PBEsol gives N replacing O (site 3 of 3) in CuTiO₃ [P1̄, triclinic] (1/18 substitution) a theoretical widest gap near the Fermi level of 1.181 eV and a theoretical gap between filled and empty levels of 0.000 eV.
r²SCAN gives TaNbPd₁₂Zn₂ [I4/mmm, tetragonal] a formation energy of -0.48 eV per atom.
HSE06 gives a (0001)-oriented surface of BaMo₃Te₃ [P6₃/m, hexagonal] (film thickness 11.4 Å) a work function of 3.24 eV.
PBEsol gives Cr replacing vanadium in V₂MoSi [P4₂/mmc, tetragonal] (1/16 substitution) a substitution energy of 0.21 eV.
r²SCAN predicts that FrAuSe [Cmcm, orthorhombic] has a volume of 38.6 Å³ per atom.
MACE-MPA-0 (machine-learned potential) predicts that IrAu₂Zn₅ [I4/mmm, tetragonal] has a shear modulus (Hill average) of 37.00 GPa, a Young's modulus (Hill average) of 101.3 GPa, an elastic constant C11 of 177.1 GPa, an elastic constant C12 of 101.7 GPa, an elastic constant C13 of 117.0 GPa and an elastic constant C33 of 143.3 GPa.
r²SCAN predicts that a neutral C antisite on the N site (site 3 of 3) in Hf₄ZrC₂N₃ [I4mm, tetragonal] (50-site supercell) has a mean outward shift of the defect site's first shell of neighbours of -0.022 Å and a largest shift of a host atom of 0.031 Å.
TM predicts that Hf substituting for Zr in C15 ZrCo2 [Fd-3m] (1 in 8) has a density of states within about 0.4 eV of the Fermi level of 1.267 states/eV per atom.
PET-OMat-S (machine-learned potential) gives LiAgHgBr₄ [I4̄, tetragonal] a bulk modulus of 10 GPa.
LDA predicts that NbVW₂ [F4̄3m, cubic] has a density of states within about 0.4 eV of the Fermi level of 0.849 states/eV per atom.
r²SCAN gives Mg₂Hf₂Ti [I4/mmm, tetragonal] a lattice constant a of 3.021 Å, a lattice constant c of 23.26 Å, a density of 7.093 g/cm³, a mean distance to the nearest neighbour of 2.997 Å and a shortest distance between two atoms of 2.980 Å.
B3LYP gives vanadium replacing Mo (next to 3 S and 3 Se) in W₂Mo₂S₅Se₃ [Cm, monoclinic] (1/4 substitution) a theoretical widest gap near the Fermi level of 0.614 eV and a theoretical gap between filled and empty levels of 0.000 eV.
HSE06 predicts that a (010)-oriented surface of La₅YIn₆ [Immm, orthorhombic] (film thickness 7.7 Å) has a theoretical band gap of 0.00 eV.
LDA gives a (100)-oriented surface of ZrMoGe [Pnma, orthorhombic] (film thickness 3.5 Å) (remark: doubtful: it includes the strain energy of another functional's geometry) a surface energy of 2.68 J/m².
r2SCAN+rVV10 gives an isolated sheet of CoTeI [Pmmn, orthorhombic] (layer count 1) a theoretical band gap of 0.00 eV.
HSE06 predicts that Y substituting for Sr (12-fold site) in Sr6ZnIn [C2/m] (1 in 24) has a substitution energy of 0.92 eV.
PET-OMat-S (machine-learned potential) gives Mg replacing Hf in Hf₂S [P6₃/mmc, hexagonal] (1/16 substitution) a substitution energy of 0.88 eV.
optB86b-vdW predicts that ZrTiAg8 [C2/m] has a density of states within about 0.4 eV of the Fermi level of 0.513 states/eV per atom.
WC gives a (110)-oriented surface of MnCo₃Al₄ [P4/mmm, tetragonal] (film thickness 4.0 Å) a net magnetic moment of 0.47 μB per atom.
HSE06 predicts that Cr replacing Al (6-fold site) in sillimanite (Al₂SiO₅) (1/8 substitution) has a lattice constant a of 7.712 Å, a lattice constant b of 5.799 Å, a lattice constant c of 7.523 Å, a mean distance from the doped site to its 6 nearest neighbours of 1.976 Å and a change in volume per atom of 1.226 %.
r²SCAN gives SrRuSb2 [P4/nmm] (remark: doubtful) a density of states within about 0.2 eV of the Fermi level of 0.364 states/eV per atom.
PBEsol gives a (001)-oriented surface of Sc₂SbS [Pnma, orthorhombic] (film thickness 6.5 Å) a density of states within about 0.2 eV of the Fermi level of 1.137 states/eV per atom.
PET-MAD-S 1.6 (machine-learned potential) gives Pt7Ga2Sn [I4/mmm] a shear modulus (Hill average) of 56.72 GPa, a Young's modulus (Hill average) of 154.0 GPa, an elastic constant C11 of 242.0 GPa, an elastic constant C12 of 145.6 GPa, an elastic constant C13 of 152.8 GPa and an elastic constant C33 of 235.2 GPa.
HSE06 gives a neutral vacancy on the O sublattice in Rb₂Zn₂OS₂ [C2/m, monoclinic] (28-site supercell) a mean outward shift of the defect site's first shell of neighbours of -0.423 Å and a largest shift of a host atom of 0.423 Å.
HSE06 gives CoB₂SnO₆ [R3̄, rhombohedral] a theoretical widest gap near the Fermi level of 4.548 eV, a theoretical gap between filled and empty levels of 4.548 eV and a largest spin moment on one atom of 2.739 μB.
r²SCAN predicts that a (010)-oriented surface of BaZnO₂ [Pna2₁, orthorhombic] (film thickness 7.3 Å) has a theoretical band gap of 2.55 eV.
r²SCAN gives a neutral In antisite on the Zn site in Ag₃Zn₃In [P6₃/m, hexagonal] (28-site supercell) a mean outward shift of the defect site's first shell of neighbours of 0.076 Å and a largest shift of a host atom of 0.116 Å.
PBEsol gives a (010)-oriented surface of GeSiC [Cm, monoclinic] (film thickness 5.0 Å) a surface energy of 1.31 J/m².
PET-MAD-S 1.6 (machine-learned potential) gives a (0001)-oriented surface of TaSn₂ [P6₄22, hexagonal] (film thickness 7.4 Å) a surface energy of 1.24 J/m².
MVS predicts that Sn substituting for Al in Hf3Ti3Al2 [Pmmm] (1 in 8) has a density of states within about 0.4 eV of the Fermi level of 1.017 states/eV per atom.
r²SCAN predicts that Cd replacing Hf in cotunnite HfO₂ (1/8 substitution) has a lattice constant a of 5.576 Å, a lattice constant b of 3.334 Å, a lattice constant c of 6.539 Å, a mean distance from the doped site to its 9 nearest neighbours of 2.401 Å and a change in volume per atom of 2.257 %.
HSE06 gives Sc2ZrCo3 [P4/mmm] a volume of 16.6 Å³ per atom.